DFT results

1. rhombohedral ordered Mg₀.₅Zn₀.₅GeO₃ in #146: GGA-PBEsol (remark: doubtful) hole effective mass (harmonic mean over directions) 2.211 m0